First-principles data

monoclinic BaCa5Te6 (No. 12) by r²SCAN+rVV10 with HSE06 band edges => p type limit above valence band -0.43 eV, n type limit below conduction band -1.06 eV
FeSbS (P21/c) by r²SCAN with HSE06 band edges => p type limit above valence band -0.09 eV, n type limit below conduction band -0.27 eV
rhombohedral MgCdO2 (No. 166) by r²SCAN with HSE06 band edges => p type limit above valence band 0.64 eV, n type limit below conduction band -0.32 eV
hexagonal SrSnSi3O9 (No. 188) by r²SCAN with HSE06 band edges (remark: only lower bounds) => p type limit above valence band 1.52 eV, n type limit below conduction band 0.63 eV
CaLaAgTe3 (P21/m) by r²SCAN+rVV10 with HSE06 band edges => p type limit above valence band 0.40 eV, n type limit below conduction band 0.15 eV
orthorhombic InSiP3 (No. 62) by r²SCAN with HSE06 band edges => p type limit above valence band -0.79 eV, n type limit below conduction band -0.19 eV
orthorhombic Ta2Ni3S8 (No. 55) by r²SCAN with HSE06 band edges (remark: only lower bounds) => p type limit above valence band -0.53 eV, n type limit below conduction band -1.00 eV
VRuAs (F-43m) by r²SCAN with HSE06 band edges => p type limit above valence band 0.29 eV, n type limit below conduction band 0.04 eV
tetragonal LaBiCu2O2Se2 (No. 99) by r²SCAN with HSE06 band edges => p type limit above valence band -0.38 eV, n type limit below conduction band 0.23 eV
K4ZnAs2 (R-3m) by r²SCAN+rVV10 with HSE06 band edges => p type limit above valence band 0.73 eV, n type limit below conduction band -1.09 eV
monoclinic Cu2CdSnSe2S2 (No. 5) by r²SCAN with HSE06 band edges => p type limit above valence band 0.12 eV, n type limit below conduction band 0.12 eV
rhombohedral Mg3TeO6 (No. 146) by r²SCAN with HSE06 band edges => p type limit above valence band 1.35 eV